Simulation summary

When gaseous BHBr2 is calculated with PBE0-D3(BJ), the B-H distance (centre to ligand) is 1.185 Å, the B-Br distance (centre to ligand) is 1.888 Å, the intrinsic atomic orbital charge on the central B is -0.07 e and the Bader charge on the central B is 1.79 e.
We ran rev-vdW-DF2 on Al(N(CH$_3$)$_2$)2(acac)* → Al(N(CH$_3$)$_2$)2* + acac* on the Al/Ni-terminated NiAl(110) surface (acac: acetylacetonate) (remark: this method missed its lab check; the saddle has no imaginary mode on a rigid slab; the barrier may be too low, as DFT didn't follow the whole path; the saddle is mainly another motion than the bond's breaking) and found that its activation barrier from the adsorbed reactant is 1.20 eV and its energy of the transition state relative to the gas-phase reactant is -0.87 eV.